Calculated properties

Task: estimate the DFT-r2SCAN result for orthorhombic Ni2Si [Pnma].
Answer: ⟨q_Bader⟩ (Ni) -0.28 e and ⟨q_Bader⟩ (Si) 0.56 e

Task: estimate the DFT-r2SCAN result for cubic NiSi2 [Fm-3m].
Answer: ⟨q_Bader⟩ (Ni) -1.01 e and ⟨q_Bader⟩ (Si) 0.51 e